Formula, Space group, Case, Theory, Computed Eg [eV], measured
Ge2ZrSnO6, "P4/mmm, No. 123", at 8 GPa, GLLB-SC, 3.76, -
InSc7N8, "R-3m, No. 166", -, PBE, 0.23, -
Al3PAs2, "P3m1, No. 156", -, HSE06, 2.10, -
MoTiPdSe6, -, "atomically thin sheet, -1.2% biaxial strain in its plane", vdW-DF-cx, 0.00, -
Zn2SiO4, "I4/mmm, No. 139", -, GW (G₀W₀@PBE), 2.79, "Zn2SiO4 (willemite, R-3): band gap = 5.4 eV"
In3AsSb2, I4/mmm, "-4.5% biaxial strain in the (001) plane, other dimensions held", PBE, 0.00, -
Li2TaNbO6, R-3, "+4.5% uniaxial strain along [0001], other dimensions held", r2SCAN+rVV10, 2.97, -
TiSnBa2O6, "Amm2, No. 38", -, TPSS, 2.36, -
ZnCd2MgS4, "P3m1, No. 156", -, PBEsol, 1.58, -
Cs2Ge2Cl3Br3, "P4mm, No. 99", on the lattice of Cs2Sn2Cl3Br3, PBEsol, 1.05, -
CoIr, "R-3m, No. 166", -2.4% biaxial strain in the (11-20) plane, PBE, 0.00, -
NiCo2Fe3, "P4/mmm, No. 123", "-3.6% biaxial strain in the (001) plane, other dimensions held", PBEsol, 0.00, -
Sn2Cu3Pd3, "R-3m, No. 166", at 4 GPa, PBEsol, 0.00, -
Nb5HfN6, "Cmmm, No. 65", -, LDA (VWN), 0.00, -
Ge3Si5, "P3m1, No. 156", -, LDA, 0.18, -
Ruddlesden-Popper SnBa2O4, "I4/mmm, No. 139", -1.2% biaxial strain in the (001) plane, PBE0@PBE, 4.90, -
Sn3ZnO4, "P4mm, No. 99", -, LAK, 1.33, -
ZnHgS2, "P3m1, No. 156", -, HSE06, 1.37, -
InGa2N2As, P3m1, at 6 GPa, r2SCAN+D3(BJ), 0.00, -
Ge2C3, "R3m, No. 160", -0.75% biaxial strain in the (0001) plane, GFN1-xTB (tight binding), 0.00, -
HfNb2VC4, R3m, -, r2SCAN, 0.00, -
LaSi2NbO8, "I-4m2, No. 119", -, HSE06@PBE, 4.35, -
Al7GaN8, "P3m1, No. 156", on the lattice of InAl7N8, PBEsol, 3.13, -
PtSSe, C2/m, +3% biaxial strain in the (010) plane, PBE+D3(BJ), 0.00, -